adlayer of NiCp on Ni/Si-terminated NiSi(010) (axes b < a < c), 1.73 nm² cell | r2SCAN+rVV10//rev-vdW-DF2 (remark: not checked against measurements; a forced packing, past saturation) | average formation energy per adsorbate at a coverage of 4.6 nm⁻², relative to bulk Ni and gas-phase CH4 and H2 5.90 eV | average formation energy per adsorbate at a coverage of 5.2 nm⁻², relative to bulk Ni and gas-phase CH4 and H2 6.47 eV
adlayer of dmap on Al/Cu-terminated η2-CuAl(001) (axes b < c < a), 1.23 nm² cell, dmap: 1-dimethylamino-2-propoxide | optB88-vdW//rev-vdW-DF2 (remark: not checked against measurements) | ⟨ΔEf⟩ per adsorbate at 0.8 nm⁻² vs. CH4(g), H2O(g), NH3(g), H2(g) 2.00 eV | ⟨ΔEf⟩ per adsorbate at 1.6 nm⁻² vs. CH4(g), H2O(g), NH3(g), H2(g) 1.96 eV | ⟨ΔEf⟩ per adsorbate at 2.4 nm⁻² vs. CH4(g), H2O(g), NH3(g), H2(g) 2.01 eV | ⟨ΔEf⟩ per adsorbate at 3.2 nm⁻² vs. CH4(g), H2O(g), NH3(g), H2(g) 2.41 eV
O adlayer on θ-CuAl2(101) (Al/Cu termination), 1.41 nm² cell | optB88-vdW//rev-vdW-DF2 (remark: not checked against measurements; lies above a mixture of thinner and denser layers in rev-vdW-DF2) | average formation energy per adsorbed species at 2.1 per square nanometre, relative to O2 in the gas phase -4.33 eV | average formation energy per adsorbed species at 4.3 per square nanometre, relative to O2 in the gas phase -4.28 eV
Me-amd/RuAl(110) (Al/Ru-terminated), 1.77 nm² cell, Me-amd: N,N'-dimethylacetamidinate | optB88-vdW//rev-vdW-DF2 (remark: not checked against measurements) | average formation energy ΔE_form per adsorbed species at 0.6 adsorbates/nm², with gaseous CH4, NH3 and H2 as references 2.70 eV | average formation energy ΔE_form per adsorbed species at 1.1 adsorbates/nm², with gaseous CH4, NH3 and H2 as references 2.61 eV | average formation energy ΔE_form per adsorbed species at 1.7 adsorbates/nm², with gaseous CH4, NH3 and H2 as references 2.55 eV | average formation energy ΔE_form per adsorbed species at 2.3 adsorbates/nm², with gaseous CH4, NH3 and H2 as references 2.60 eV | average formation energy ΔE_form per adsorbed species at 2.8 adsorbates/nm², with gaseous CH4, NH3 and H2 as references 2.66 eV | average formation energy ΔE_form per adsorbed species at 3.4 adsorbates/nm², with gaseous CH4, NH3 and H2 as references 2.77 eV
NH2* on Rh(100), 1.16 nm² cell | RPBE//rev-vdW-DF2 | average formation energy per adsorbate at a coverage of 0.9 nm⁻², relative to gas-phase NH3 and H2 -0.26 eV | average formation energy per adsorbate at a coverage of 3.4 nm⁻², relative to gas-phase NH3 and H2 -0.21 eV | average formation energy per adsorbate at a coverage of 5.2 nm⁻², relative to gas-phase NH3 and H2 -0.16 eV | average formation energy per adsorbate at a coverage of 6.9 nm⁻², relative to gas-phase NH3 and H2 -0.12 eV | average formation energy per adsorbate at a coverage of 8.6 nm⁻², relative to gas-phase NH3 and H2 0.09 eV | average formation energy per adsorbate at a coverage of 10.3 nm⁻², relative to gas-phase NH3 and H2 0.27 eV
Me-amd/Ni2Al3(10-11) (Al-terminated), 1.21 nm² cell, Me-amd: N,N'-dimethylacetamidinate | rev-vdW-DF2 (remark: not checked against measurements) | average formation energy ΔE_form per adsorbed species at 0.8 adsorbates/nm², with gaseous CH4, NH3 and H2 as references 1.85 eV | average formation energy ΔE_form per adsorbed species at 1.7 adsorbates/nm², with gaseous CH4, NH3 and H2 as references 1.88 eV | average formation energy ΔE_form per adsorbed species at 2.5 adsorbates/nm², with gaseous CH4, NH3 and H2 as references 1.97 eV | average formation energy ΔE_form per adsorbed species at 3.3 adsorbates/nm², with gaseous CH4, NH3 and H2 as references 2.23 eV | average formation energy ΔE_form per adsorbed species at 4.1 adsorbates/nm², with gaseous CH4, NH3 and H2 as references 2.84 eV
an adlayer of OH on Al-terminated D023-ZrAl3(110), 1.47 nm² cell | r2SCAN+rVV10//rev-vdW-DF2 (remark: not checked against measurements; lies above a mixture of thinner and denser layers in rev-vdW-DF2) | average formation energy per adsorbate at a coverage of 4.1 nm⁻², relative to gas-phase H2O and H2 -1.63 eV
an adlayer of NH on Ir(100), 1.19 nm² cell | rev-vdW-DF2 (remark: the surface itself rearranges; lies above a mixture of thinner and denser layers in rev-vdW-DF2) | average formation energy per adsorbate at a coverage of 9.2 nm⁻², relative to gas-phase NH3 and H2 0.16 eV